| compound | symmetry | system | theory | remark | result |
|---|---|---|---|---|---|
| CNZr2 | R-3m | - | r2SCAN | - | density of states N(E) averaged over approximately EF ± 0.2 eV 0.236 states/eV per atom; average electron speed at the Fermi level 8.647 10⁵ m/s |
| Bi2ITe | R-3m | +0.75% biaxial strain in the (0001) plane | CHGNet 0.3.0+D3(BJ) (machine-learned potential) | - | ΔE vs. the undeformed cell 0.181 meV per atom; ⟨σ∥⟩ (tension positive) 0.101 GPa |
| AgCuCr2O4 (silver copper chromium oxide) | C2/m | +2.25% shear strain between [100] and [010] | PBE+rVV10L+U | - | highest spin magnetic moment among all atomic sites 2.918 Bohr magnetons |
| ordered Sn0.25Ge0.5Si0.25O2 | Pmmn | - | MACE-MPA-0 (machine-learned potential) | - | VRH shear modulus G 124.1 GPa; modulus of elasticity (Hill average) 311.3 GPa; ω_max(Γ) of the simulation cell 833.9 1/cm; ΔE vs. Imm2 order -3.155 meV per atom; polycrystalline Poisson's ratio ν (Hill average) 0.254; vL (polycrystal) 8.041 km s⁻¹ |
| Cr3O8Si | Pmmm | +2.4% uniaxial strain along [001], other dimensions held | PBEsol | - | net spin moment 0.50 μB per atom |
| LiAgIn2Te4 (lithium silver indium telluride) | I-4 | - | PET-OMAD-S (machine-learned potential) | - | cell volume per atom 32.7 A^3/atom |
| C3Ge3Hf2Si4 | P3m1 | - | PET-OMAD-S (machine-learned potential) | - | lowest Γ-point phonon frequency excluding acoustic modes (imaginary reported as negative) 34.89 1/cm |
| Hf2W2N5 (hafnium tungsten nitride) | C2/m | - | optB88-vdW | doubtful: it includes the strain energy of another functional's geometry | E_form -1.32 eV atom⁻¹ |